Simulation summary

Formula  Case  Method  Al-C distance (bond that the reaction forms) [Å]  Al-C Mayer bond order (bond that the reaction forms)
prereaction complex for the ligand exchange W(CH₃)₆(g) + AlCl₃(g) → W(CH₃)₅Cl(g) + Al(CH₃)Cl₂(g)  S = 0  ωB97X-D3(BJ)  2.23  0.47
reactant complex of the gas-phase ligand exchange PtH(CH3)2Cp + AlH3 → PtH2(CH3)Cp + AlH2(CH3)  S = 0  ωB97X-D3(BJ)  3.09  0.04